Within LDA, Nb9K4O16 (Fmm2, no. 42) is found to have a ΔH_f of -2.6 eV atom⁻¹.
PdH2S4 (C2/m, no. 12) was studied in r²SCAN+rVV10, where its ΔH_f equals -0.1 eV atom⁻¹.